compound, symmetry, system, theory, formation energy E_f [eV]
Co1 Cr4 Cu1 S8, #216, "neutral point defect Vac_S (next to 3 Cr and 1 Cu), 28-atom supercell, elemental reference states", PET-OMat-S (machine-learned potential), 2.03